baddeleyite (ZrO2) by r²SCAN (remark: doubtful: it includes the strain energy of another functional's geometry) → energy difference ΔE with respect to the fluorite structure -55.77 meV/atom
rutile HfO2 by PBEsol (remark: doubtful: it includes the strain energy of another functional's geometry) → energy difference ΔE with respect to the fluorite structure 1.37 meV/atom
CaF2 in No. 136 by PET-MAD-S 1.6+D3(BJ) (machine-learned potential) → energy difference ΔE with respect to the fluorite structure 98.68 meV/atom